First-principles data

Within r2SCAN+rVV10, IrCoNiAl3 (Amm2, orthorhombic) is found to have a density of states within about 0.4 eV of the Fermi level of 0.277 states/eV per atom, a spin polarisation near the Fermi level of 26.81 % and a largest spin moment on one atom of 1.085 μB.
Within r2SCAN0, Al3GaNPAs2 (Cm, monoclinic) is found to have an energy of mixing from Ga4NPAs2 and Al4NPAs2 in the I-42m structure of -2.263 meV/atom.
Within r2SCAN+rVV10, the neutral V(Br) defect in Y2O2BrI (P4mm, tetragonal) (vs. pure elements, 48 atoms/cell) is found to have a formation energy of 4.64 eV.
TaV2W3 (P4/mmm, tetragonal) was studied in r2SCAN+SOC, where its density of states within about 0.2 eV of the Fermi level equals 0.801 states/eV per atom.